Calculations on Ge8Se3Te5 [Cm, no. 8] with DFT-r2SCAN yield a shortest distance from Se to its first shell of neighbours of 2.597 Å and a longest distance from Se to its first shell of neighbours of 3.285 Å.

Calculations on Sn2Sb2Se5 [Cm, no. 8] with DFT-r2SCAN yield a shortest distance from Se to its first shell of neighbours of 2.660 Å and a longest distance from Se to its first shell of neighbours of 3.242 Å.

Calculations on Sb4SeTe5 [C2/m, no. 12] with PBE+D3(BJ) yield a shortest distance from Se to its first shell of neighbours of 3.024 Å and a longest distance from Se to its first shell of neighbours of 3.055 Å.

With rev-vdW-DF2, we obtain for MoTiSe3Te [P21/m, no. 11] a shortest distance from Se to its first shell of neighbours of 2.517 Å and a longest distance from Se to its first shell of neighbours of 2.578 Å.

Calculations on CdFeSe2 [Cm, no. 8] with DFT-PBEsol yield a shortest distance from Se to its first shell of neighbours of 2.392 Å and a longest distance from Se to its first shell of neighbours of 2.623 Å.

With DFT-PBEsol, we obtain for Fe3Se4 [C2/m, no. 12] a shortest distance from Se to its first shell of neighbours of 2.331 Å and a longest distance from Se to its first shell of neighbours of 2.518 Å.

With PBE+D3(BJ), we obtain for TiZr2TaSe8 [C2/m, no. 12] a shortest distance from Se to its first shell of neighbours of 2.582 Å and a longest distance from Se to its first shell of neighbours of 2.664 Å.